First-principles data

PBEsol on r2SCAN geometries run on HfN (Fm-3m), neutral hafnium vacancy (V(Hf)) (remark: not checked against measurements) finished: E_form vs. elemental bulk Hf = 2.24 eV
PBEsol ΔSCF on HSE06 geometries run on SiO2 on Si0.75Ge0.25(001) strained to Si, Si atom (bonded to 3 O at 1.64 to 1.66 Å and 1 Si at 2.51 Å; 1.3 Å from the defect's centre; 3.7 Å into the amorphous SiO2 from the interface) at an O vacancy (charge 0; 4.5 Å into the amorphous SiO2 from the interface) in a stack (remark: atoms' shifts narrowly missed their lab check; one small model of the interface; the alloy is an ordered stand-in; a final state kept from drawing electrons into an empty level; the frozen core made Si's shifts 12% too large in test molecules) finished: Si 2p core-level shift (CLS) referenced to the same atom in the defect-free cell = -0.50 eV, initial-state Si 2p binding energy shift relative to the same atom in the defect-free structure = -0.01 eV, Si 2p chemical shift due to final-state effects, relative to the same atom in the defect-free system = -0.49 eV
PBE0-D3(BJ)/SMD//B3LYP-D4 run on SiH(GeH3)2–GeH3 + H2O (aqueous Si–Ge cleavage, SiGe cluster model), +3 explicit H2O, pure H2O, associative (remark: this method missed its lab check) finished: Gibbs free energy of association of the separated reactants into the reactant complex at 25 °C = 19.3 kJ/mol, ΔG of the first intermediate (adduct) vs. separated reactants at 25 °C = 113.2 kJ/mol, relative Gibbs energy ΔG of INT2 (bond cleaved, incoming group bound to the central atom, 25 °C, separated reactants as zero) = 102.8 kJ/mol, free energy of the third transition state (2 hydrogen transfers) relative to the isolated reactants at 25 °C = 103.5 kJ/mol, G_rel of the product complex (25 °C, reference: infinitely separated reactants) = -9.6 kJ/mol
r2SCAN ΔSCF on r2SCAN+rVV10 geometries run on dehydrated a-SiO2 (strained, exposed Si sites, 1.4 free OH nm⁻²), Hf atom (bonded to 4 I, and to O of the surface) of intact adsorbed HfI4, θ = 0.69 nm⁻² (remark: not checked against measurements; one small patch, and a learned potential made the glass; the surface is metastable, as it has a lower form; at best metastable, as a reacted form is lower; less sure for a transition metal in a compound) finished: Hf 4f7/2 core-level shift with respect to Hf bound to 4 I atoms in gaseous HfI4 = -0.51 eV, Hf 4f7/2 XPS shift due to initial-state effects, relative to Hf with 4 bonded I neighbors in HfI4 vapor = 0.10 eV, Hf 4f7/2 core-level shift minus its initial-state part, relative to Hf bonded to 4 I in gas-phase HfI4 = -0.61 eV
ωB97M-V//ωB97X-D3(BJ) run on electron-attachment-induced NH3 loss from gas-phase Ru(CO)3(NH3) giving Ru(CO)3⁻ (remark: not checked against measurements) finished: 0 K thermochemical limit for the reaction = -0.20 eV
B2GP-PLYP-D3(BJ)//ωB97X-D3(BJ) run on gas-phase dissociative electron attachment e⁻ + AlMeBr2 → AlMeBr + Br⁻ (remark: not checked against measurements) finished: 0 K thermochemical limit for the reaction = 1.10 eV
r2SCAN+rVV10 run on GaF3(01-12) at its sixfold site, reaction Ga* + 3 F* + Hhfac(g) → Ga vacancy + GaF2(hfac)(g) + HF(g) at a top Ga atom (originally bonded to 6 F), 2.01 nm² cell (remark: this method missed its lab check on which materials etch) finished: total reaction energy per atom removed = 3.81 eV
HSE06 on r2SCAN geometries run on amorphous In-Ga-Zn oxide (In:Ga:Zn = 2:2:1), Ga atom (bonded to 4 O at 1.79 to 1.99 Å), defect-free, quenched sample 7 (remark: such values missed their lab check; a learned potential made the glass) finished: ⁷¹Ga quadrupolar coupling constant C_Q = 31.7 MHz